Within PBEsol, a neutral vanadium self-interstitial in Mn2VPO7 in Cm, no. 8 (supercell of 33 atoms) is found to have a net spin moment of the cell of 33 μB and a largest spin moment on one atom of 4.129 μB.

Within HLE16, O-site C (site 4 of 4) in monoclinic lanthanum tantalate (1-in-16 replacement) is found to have a net spin moment of the cell of 2.001 μB and a largest spin moment on one atom of 0.928 μB.

Within TASK, Se-site As (site 3 of 4) in Ga8Te3Se4S in P1, no. 1 (1-in-8 replacement) (remark: doubtful: the moment doesn't fit the electron count, so bands are partly filled on this k-mesh) is found to have a net spin moment of the cell of 0.556 μB and a largest spin moment on one atom of 0.055 μB.

Within r2SCAN, Cu-site Ni in Cu2CdSnSe3Te in Cm, no. 8 (12.5% Ni substitution) (remark: doubtful: the moment doesn't fit the electron count, so bands are partly filled on this k-mesh) is found to have a net spin moment of the cell of 1.167 μB and a largest spin moment on one atom of 0.938 μB.

Within r2SCAN+rVV10, Ge-site Ti in hexagonal GST-147 (1-in-4 replacement) (remark: doubtful: the moment doesn't fit the electron count, so bands are partly filled on this k-mesh) is found to have a net spin moment of the cell of 1.899 μB and a largest spin moment on one atom of 1.366 μB.

N substituting for O in BaMnCO3F2 in P63/m (1 in 18) was studied in r2SCAN, where its net spin moment of the cell equals 29 μB and its largest spin moment on one atom equals 4.317 μB.

Within SOGGA, Zn-site In in Mg2ZnS3 in Cc, no. 9 (1-in-6 replacement) (remark: doubtful: the moment doesn't fit the electron count, so bands are partly filled on this k-mesh) is found to have a net spin moment of the cell of 0.888 μB and a largest spin moment on one atom of 0.223 μB.

A neutral Cl vacancy defect (1-fold site) in Cs2TlCl5 in I4mm, no. 107 (supercell of 32 atoms) was studied in BEEF-vdW, where its net spin moment of the cell equals 0.999 μB and its largest spin moment on one atom equals 0.251 μB.